AlB5N5P (P3m1, No. 156), external pressure of 6 GPa by PBE+D3(BJ) => relative change in volume ΔV/V_0 -14.17 %
Mn2PCl (R-3m, No. 166), external pressure of 6 GPa by GGA-PBE => relative change in volume ΔV/V_0 -8.886 %
MoVS4 (P-6m2, No. 187), external pressure of 1.5 GPa by rev-vdW-DF2 => relative change in volume ΔV/V_0 -2.998 %
GeZrO3 (I4/m, No. 87), external pressure of 1.5 GPa by rev-vdW-DF2 => relative change in volume ΔV/V_0 -5.799 %